{"compound": "gas-phase reaction ZnH(NEt2) → Zn + HNEt2", "method": "transition-state theory on PBE0-D3(BJ)", "remark": "not checked against measurements", "base-10 logarithm of the high-pressure limiting rate constant (in s⁻¹) at 200 °C": -13.7, "base-10 logarithm of the high-pressure limiting rate constant (in s⁻¹) at 300 °C": -8.9, "base-10 logarithm of the high-pressure limiting rate constant (in s⁻¹) at 400 °C": -5.6}